First-principles data

formula & space group & system & functional & remark & result \\
\hline
bare silicon (001) wafer surface, 2×1 reconstructed & - & reaction SiH3Cl(g) → SiH3* + Cl* (dissociative adsorption; the two halves go to facing atoms of two dimer rows) at whichever two nearby dimer atoms give the lowest path (bare Si and bare Si), 2.36 nm² surface cell & r2SCAN+rVV10 & a state with two lone dangling bonds may have a lower, spin-polarized form & new Si-Si bond length in the product 2.35 Å; formed Cl-Si bond length in the final state (FS) 2.08 Å \\
reaction Ti(N(CH3)2)3(Cp)* → Ti(cyclo[CCHCHCHCH])(N(CH3)2)3* + H* on Al-terminated Al3Ti(110) & - & - & RPBE//rev-vdW-DF2 & - & E$_{TS}$ − E(gas-phase reactant) 2.31 eV \\
perovskite compound KTaO$_{3}$ & - & film orientation: (001), biaxial strain: -2%, space group: P4mm, axes: pseudocubic with a ≤ b, single domain, fixed strain, 0 K & r2SCAN+rVV10 with PBEsol's Born charges and ε∞ & this method missed its lab check; the cell is polar, so this may be a frozen ferroelectric's response; the soft mode is very sensitive to the pseudopotentials & through-thickness large-signal dielectric constant κ for a ±1 MV/cm field swing 31.1; field-induced polarization perpendicular to the film at 1 MV/cm, for the stiffer field polarity 2.41 μC/cm2; out-of-plane energy storage density at 1 MV/cm (stiffer polarity) 1.10 J/cm³ \\
beta-silicon nitride & - & nearest-neighbor Si$_{\mathrm{N}}$–O$_{\mathrm{N}}$ pair, charge -2, C1 symmetry, local vibrational mode: the only one, in a phonon gap & r2SCAN meta-GGA & its lab check passed, but had no case like this; may lie within the host's longitudinal optical band & ν$_{harm}$ 754 cm-1 \\
α-cristobalite SiO2(101) with 4.9 single silanols per nm² & - & reaction O-HfCl3* + H2Se → O-HfCl2(SeH)* + HCl (co-reactant's ligand exchange; following O-H* + HfCl4 → O-HfCl3* + HCl; the grafted Hf is bonded to one O and one OH of the surface), 1.63 nm² cell & ωB97M-V//r2SCAN+rVV10 & not checked against measurements & precursor-state adsorption energy before reaction (negative = bound) -0.49 eV; overall reaction energy, from separated reactants to separated products 0.62 eV; reaction energy ΔE, separated reactants → separated products, at the most favorable site found 0.55 eV; energy of the adsorbed products relative to the separated reactants, before desorption 0.34 eV; energy of desorption of the gaseous product 0.27 eV \\
α-aluminum oxide & - & point defect Co$_{\mathrm{i}}$, at the global minimum of its migration energy profile & DFT (PBEsol) & not checked against measurements & relaxation volume for q = +1, E$_{F}$ at the VBM 10.0 Å3; relaxation volume in charge state +1 with the Fermi level at the conduction band minimum 18.2 Å3 \\
amorphous In-Ga-Zn oxide (In:Ga:Zn = 1:1:2) & - & In atom (bonded to 6 O at 2.01 to 2.41 Å), defect-free, quenched sample 5 & r2SCAN with semicore states & such values missed their lab check, which had only other elements; a learned potential made the glass; the sign means little, as η is near 1 & ¹¹⁵In quadrupolar coupling constant C_Q 299 MHz \\
bare monoclinic HfO$_{2}$($\bar{1}$11) & - & reaction SiMe3(NMe2) → SiMe3* + NMe2* (dissociative adsorption), 1.31 nm² surface cell & rev-vdW-DF2//r2SCAN+rVV10 & not checked against measurements & precursor-state adsorption energy before reaction (negative = bound) -1.13 eV; ΔE$_{rxn}$ from the separated reactants to the product -1.14 eV; E$_{rxn}$ at the most stable site found (product vs. separated reactants) -1.54 eV \\
amorphous In-Ga-Zn-O (In:Ga:Zn = 4:1:1) & - & In atom (bonded to 5 O; 2.79 Å from the defect) at interstitial H (charge -1; as a hydroxyl; nearest metals In at 2.4 Å, Zn at 2.6 Å, In at 2.8 Å, In at 2.8 Å and In at 3.1 Å) & HSE06 on r2SCAN geometries & such values missed their lab check, which had only other elements; a learned potential made the glass; metals trap two of the electrons, and in HSE06 such forms are almost never as stable as charge +1; includes a lasting rearrangement of the glass & ¹¹⁵In quadrupolar coupling constant C_Q -185 MHz \\
a free-standing (111) film of 6 cation layers cut from polar orthorhombic (Pca21) Hf0.5Zr0.5O2 & - & polar axis c, Hf and Zr in alternate planes, 1×2 cell, with 2 × (OH⁻ added on the positive face and H⁺ added on the negative face) per 91 Å² cell & r2SCAN+rVV10 & the same calculation in HSE06 missed its lab check; sensitive to the arrangement of H; the k-mesh can miss a band edge & bulk-referenced ionization potential of the positively polarized surface 7.02 eV; bulk-based ionization potential (IP) of the negative polar face 6.38 eV \\
carbon & Fd$\bar{3}$m, no. 227 & nearest-neighbor O$_{\mathrm{C}}$–Al$_{\mathrm{C}}$ pair, lowest-energy structure taken separately for each charge & HSE06 hybrid DFT & - & relaxation volume for q = -1, E$_{F}$ at the VBM 11.2 Å3; relaxation volume in charge state -1 with the Fermi level at the conduction band minimum 10.4 Å3; minimum dE_f/dε over defect orientations for biaxial tensile strain in the (001) plane, q = -1, E$_{F}$ at the VBM -715 meV/%; max. slope of formation energy vs. (001) biaxial tensile strain across orientational variants of the defect, q = -1, E$_{F}$ = VBM -307 meV/%; lowest slope of formation energy vs. tensile strain among defect orientations, uniaxial stress along [110], charge -1, Fermi level at the valence band maximum -461 meV/%; maximum strain derivative of the defect formation energy over orientations, uniaxial tension along [110], charge state -1, Fermi level at the VBM -87 meV/% \\
wurtzite AlN & P63mc & interstitial N, charge +3, atom: Al with 5 N at 1.84 to 2.32 Å and 3 Al at 2.59 to 2.60 Å, 2.3 Å from the defect & HSE06 ΔSCF on r2SCAN geometries & such values missed their lab check, which had only other elements & ΔBE(Al 2p) vs. defect-free bulk 1.80 eV \\
the reaction Al(C2H5)2Br* → Al(C2H5)Br* + C2H5* on Al-terminated γ-TiAl(110) & - & - & harmonic transition-state theory on RPBE//rev-vdW-DF2 & no saddle, as the path falls straight to the products & decadic logarithm of the forward rate coefficient in s⁻¹ at 200 °C 12.6; decadic logarithm of the forward rate coefficient in s⁻¹ at 300 °C 12.6; decadic logarithm of the forward rate coefficient in s⁻¹ at 400 °C 12.6; log10 of the site-normalized backward rate constant in s⁻¹ at unit coverages, 300 °C 9.5; log10 of the fraction of gas-phase collisions with the surface that lead to reaction at 300 °C -2.0 \\
Cl on an Al site at the Σ7 (321)[-111] symmetric tilt grain boundary of CsCl-structured NiAl & - & most stable site, one solute atom per 0.92 nm² & r2SCAN meta-GGA & - & shortest Cl-Ni distance from the solute 2.21 Å; shortest Cl-Al distance from the solute 2.39 Å; Bader charge of the Cl solute -0.79 e; Voronoi volume of the Cl solute 14.9 Å3 \\
amorphous Si:H at 10 at.% H concentration (cell composition H$_{12}$Si$_{108}$) & - & one triplet O2 molecule, at the transition state in the bottleneck of one simulation cell, centered 1.32 Å from the nearest atom of the unperturbed glass, shortest contact O···H 2.11 Å & r2SCAN+rVV10 & a learned potential made the glass; the search can miss sites where the gas takes an electron or reacts; for the intact gas, which may also react with the glass; the gas reacts beyond the saddle; another electronic state may be lower & highest harmonic normal-mode frequency of the gas species with the glass network fixed 1320 cm-1; harmonic wavenumber ν̃ of the 2nd highest guest mode in a rigid glass matrix 240 cm-1; guest harm. vib. freq. (3rd highest, glass fixed) 230 cm-1; ω$_{harm}$ of the guest (4th highest mode, fixed host) 160 cm-1; ω$_{harm}$ of the guest (5th highest mode, fixed host) 140 cm-1 \\
Ru(0001) (clean surface) & - & reaction HfCp(NMe2)3 → Hf(C5H5)(NMe2)2* + NMe2* (HfCp(NMe2)3 = (cyclopentadienyl)tris(dimethylamido)hafnium) at a full inhibitor layer of benzenethiol (bound by PhSH → C6H5* + S* + ½ H2; 1.9 per nm²), A = 1.57 nm², P = 10 Pa & transition-state theory on rev-vdW-DF2//r2SCAN+rVV10 & not checked against measurements; from a constrained structure, not a true saddle; the inhibitors move aside, over an unknown barrier; with estimated vibrations & decadic logarithm of the rate coefficient in s⁻¹ for reaction out of the adsorbed state at 250 °C -9.5 \\